bare m-HfO2(001) with adsorbed HCOOH, coverage 0.95 per nm², reacted: split into CHO2 (on Hf) and H (on O), 1 O-H bond opened by RPBE-D3//r2SCAN+rVV10 (remark: the surface is metastable, as it has a lower form; other products may be lower) -> reactive adsorption energy from the gas (negative if exothermic) -2.49 eV